Computed values

| crystal | case | method | bond length from W to Cl [Å] | shortest bond length from W to oxo [Å] | longest bond length from W to oxo [Å] | shortest bond length from W to hydroxide [Å] | longest bond length from W to hydroxide [Å] |
|---|---|---|---|---|---|---|---|
| [WO2Cl(OH)3]²⁻(aq) | distorted octahedron, spin multiplicity 1 | B3LYP-D4/C-PCM with no outer waters | 2.899 | 1.744 | 1.767 | 1.982 | 2.044 |